Calculated properties

Bi3InS6 (space group R3m), +4.5% biaxial strain in the (0001) plane
functional: rVV10
remark: without LO-TO splitting
ω_max(Γ): 231 1/cm

Sc2NbSiO7 (space group Cm, No. 8)
functional: PBEsol
mean atomic volume: 13 Å³/atom